Computed values

crystal; symmetry; method; result
orthorhombic HfSn3Zr4O2; Fmmm; r²SCAN; "volumetric mass density 7.896 g/cm³; average distance from each atom to its closest neighbor 2.418 angstrom; length of lattice vector a 8.559 angstrom; unit-cell parameter b 8.798 angstrom; lattice constant c 10.41 angstrom; average O-site bond length (6 nearest neighbors) 2.316 angstrom"
cubic Mg4Te3Se; Pm-3m; r²SCAN; "volumetric mass density 4.662 g/cm³; average distance from each atom to its closest neighbor 2.920 angstrom; length of lattice vector a 5.839 angstrom; mean nearest-neighbour (NN) distance of selenium for a coordination number of 6 2.920 angstrom; mean nearest-neighbour (NN) distance of tellurium for a coordination number of 6 2.920 angstrom"
FeCo2PtN; P4/mmm; r²SCAN; "volumetric mass density 11.51 g/cm³; average distance from each atom to its closest neighbor 2.052 angstrom; length of lattice vector a 3.765 angstrom; lattice constant c 3.898 angstrom; average Pt-site bond length (12 nearest neighbors) 2.694 angstrom"
SrInGaSe4; I222; r²SCAN; "volumetric mass density 4.917 g/cm³; average distance from each atom to its closest neighbor 2.574 angstrom; length of lattice vector a 6.502 angstrom; unit-cell parameter b 7.791 angstrom; lattice constant c 7.841 angstrom; mean nearest-neighbour (NN) distance of indium for a coordination number of 4 2.599 angstrom"
rhombohedral Ba4N2HI; R-3m; r²SCAN; "volumetric mass density 5.246 g/cm³; average distance from each atom to its closest neighbor 2.931 angstrom; length of lattice vector a 4.116 angstrom; lattice constant c 45.65 angstrom; average I-site bond length (6 nearest neighbors) 3.640 angstrom"
rhombohedral Cd5S3Te2; R3m; r²SCAN; "volumetric mass density 5.220 g/cm³; average distance from each atom to its closest neighbor 2.619 angstrom; length of lattice vector a 4.344 angstrom; lattice constant c 53.35 angstrom; average Cd-site bond length (4 nearest neighbors) 2.669 angstrom"
orthorhombic Rb2Au2SeS; Amm2; r²SCAN; "volumetric mass density 5.917 g/cm³; average distance from each atom to its closest neighbor 2.707 angstrom; mean nearest-neighbour (NN) distance of selenium for a coordination number of 2 2.437 angstrom"
monoclinic Au2CdGeS3Te; Cm; r²SCAN; "volumetric mass density 6.682 g/cm³; average distance from each atom to its closest neighbor 2.365 angstrom; length of lattice vector a 8.473 angstrom; unit-cell parameter b 8.054 angstrom; lattice constant c 7.194 angstrom; mean nearest-neighbour (NN) distance of gold for a coordination number of 4 2.698 angstrom"
trigonal TaMo4VC3; P3m1; GGA-PBEsol; "volumetric mass density 9.846 g/cm³; average distance from each atom to its closest neighbor 2.089 angstrom; length of lattice vector a 3.021 angstrom; lattice constant c 13.90 angstrom; average Mo-site bond length (3 nearest neighbors) 2.100 angstrom"
trigonal IrPtCu2Al4; P3m1; r²SCAN; "volumetric mass density 8.878 g/cm³; average distance from each atom to its closest neighbor 2.501 angstrom; length of lattice vector a 4.141 angstrom; lattice constant c 7.839 angstrom; average Pt-site bond length (11 nearest neighbors) 2.689 angstrom"
monoclinic AuGeSiP3; Cm; r²SCAN; "volumetric mass density 5.450 g/cm³; average distance from each atom to its closest neighbor 2.280 angstrom; length of lattice vector a 12.63 angstrom; unit-cell parameter b 3.795 angstrom; lattice constant c 5.508 angstrom; lattice parameter β (conventional cell) 115.7 °"
trigonal Mg6TeS5; P31m; r²SCAN; "volumetric mass density 2.488 g/cm³; average distance from each atom to its closest neighbor 2.472 angstrom; length of lattice vector a 7.121 angstrom; lattice constant c 6.591 angstrom; mean nearest-neighbour (NN) distance of tellurium for a coordination number of 4 2.761 angstrom; mean nearest-neighbour (NN) distance of sulfur for a coordination number of 4 2.459 angstrom"